DFT results

Compound & Case & Functional & Remark & Lower of the two S vibrational frequencies perpendicular to the path (host atoms fixed) [cm⁻¹] & S vib. freq. (fixed host, higher of 2 modes ⊥ to path) [cm⁻¹] \\
\hline
transition state for diffusion of S into the Si/Ti-terminated C54-TiSi2(131) surface & axes a < b < c, 1.4 S atoms/nm², between its most stable site on the surface and that 2.15 to 4.3 Å deep & rev-vdW-DF2 & rough, as the saddle is mainly a motion of other atoms; the saddle leads to a state with a displaced host atom & 230 & 339 \\
activated complex for sulfur diffusion into the silicon-terminated (10-12) face of NbSi2 & 1.0 S atoms/nm², between its most stable site up to 2.15 Å deep and that 2.15 to 4.3 Å deep & rev-vdW-DF2 & the saddle leads to a state with a displaced host atom & 278 & 307 \\